Computed values

According to PET-OMat-S (machine-learned potential), Co₅Mo₃ (#155) has a wavenumber of the lowest-lying optical phonon at the Brillouin zone centre (negative if imaginary) of 98.72 cm^-1.
At the DFT-PBE level, Ir₄GeSi₃ (#146) shows a ΔHf of -0.5 eV/atom.
At the DFT-PBE level, CdScAlTe₄ (#82) shows a me* of 0.44 m0.
According to PET-OMat-S (machine-learned potential), IrPdNiSi₆ (#44) has an incompressibility of 149 GPa.